Calculations on a neutral V vacancy (8-fold site) in V6Mo5Ir (space group Immm) (24-atom cell) with DFT-PBEsol yield a DOS near EF (about ±0.4 eV) of 0.753 states/eV per atom. With OFR2, we obtain for gallium-site tin in Nb4GaC2P (space group P-6m2, no. 187) (1 out of 4) a DOS near EF (about ±0.4 eV) of 0.404 states/eV per atom. With BEEF-vdW, we obtain for Mg2GaAl2InO8 (space group Cm, no. 8) (remark: doubtful: it includes the strain energy of another functional's geometry) an alloy formation enthalpy from the R3m parent compounds Mg2GaAl3O8 and Mg2GaIn3O8 of 43.45 meV/atom. With DFT (r2SCAN), we obtain for a (001)-oriented NbRhNi2 surface (space group Pmmn, no. 59) (film 13.8 angstroms in thickness) a calculated Eg of 0.00 eV.